r2SCAN+rVV10 gives a full inhibitor layer of 2,2,6,6-tetramethyl-3,5-heptanedione (enol) (bound by Hthd → C11H19O2* + ½ H2) on bare Cu(111) (1.48 nm² cell, 1.3 molecules per nm²) a work function φ of 3.30 eV.
RPBE on rescaled r2SCAN geometries gives a suspended (110)-oriented film, 1.17 nm in thickness, of Ta (space group Im-3m) (5 atomic layers, with 6.5 O atoms/nm² adsorbed in an ordered layer on the top face) (remark: this method missed its lab check on elements' work functions) a work function Φ averaged over both faces of 4.58 eV.
rev-vdW-DF2 gives IrSi(011) (Si termination, axes b < a < c) with a NH2 adlayer (1.57 nm² cell) (remark: the surface itself rearranges) a work function at an adsorbate density of 7.6 nm⁻² of 3.37 eV, a Bader net charge per adsorbed species (mean) at 7.6/nm² of -0.66 e, a work function at an adsorbate density of 10.2 nm⁻² of 2.88 eV, a Bader net charge per adsorbed species (mean) at 10.2/nm² of -0.66 e, a work function at an adsorbate density of 12.7 nm⁻² of 2.66 eV and a Bader net charge per adsorbed species (mean) at 12.7/nm² of -0.68 e.
rev-vdW-DF2 gives an adlayer of Me-amd on Ni/Si-terminated NiSi(010) (axes b < a < c) (1.16 nm² cell, Me-amd: N,N'-dimethylacetamidinate) (remark: at best metastable in rev-vdW-DF2; a forced packing, past saturation) a work function at an adsorbate density of 4.3 nm⁻² of 2.28 eV and a Bader net charge per adsorbed species (mean) at 4.3/nm² of -0.90 e.
DFT (r2SCAN) gives a suspended (100)-oriented film, 0.49 nm in thickness, of Ni2 Si1 (space group Pnma) (12 atomic layers, both faces Ni-terminated and cut 0.63 Å above the next Ni layer) (remark: this method missed its lab check on elements' work functions) an electron work function of 4.87 eV.
RPBE on rescaled r2SCAN geometries predicts that a suspended (110)-oriented film, 0.23 nm in thickness, of Mo1 Si2 (space group I4/mmm) (1 atomic layer) (remark: this method missed its lab check on elements' work functions) has an electron work function of 4.59 eV.
rev-vdW-DF2 predicts that CH3C adlayer/C49-TiSi2(021) (Si-terminated, a < c < b) (1.36 nm² cell) has a work function at an adsorbate density of 0.7 nm⁻² of 4.71 eV, a Bader net charge per adsorbed species (mean) at 0.7/nm² of -1.73 e, a work function at an adsorbate density of 3.7 nm⁻² of 3.94 eV, a Bader net charge per adsorbed species (mean) at 3.7/nm² of -1.73 e, a work function at an adsorbate density of 5.2 nm⁻² of 3.89 eV and a Bader net charge per adsorbed species (mean) at 5.2/nm² of -1.65 e.
r2SCAN+rVV10 predicts that a coherent epitaxial Rh layer on clean ZrN(100) (2 monolayers) has an E_vac − E_F of 4.56 eV, a minimum first-layer–substrate N distance of 2.10 angstrom, a net Bader charge per atom of the first layer of -0.24 e, a surface-layer spin moment per atom, magnitude, from Hirshfeld analysis of 1.44 μB and a d-band center of the topmost atomic layer (E_F = 0) of -1.64 eV.